DFT results

With HSE06, we obtain for a Cᵢ center in zinc-blende Si₀.₅Ge₀.₅ (an ordered alloy, charge -1, spin 1/2, about Cs symmetry, nucleus: Ge with 4 Si at 2.37 to 2.40 Å, 3.72 Å from the atom with the most spin, mean of 2 alike) (remark: the isotropic part lacks core polarization) a principal HFCC A(⁷³Ge), smallest in magnitude of -12.7 MHz, a ⁷³Ge principal hyperfine coupling constant of intermediate magnitude of -13.1 MHz and a largest-magnitude principal value of the ⁷³Ge hyperfine tensor of -16.6 MHz.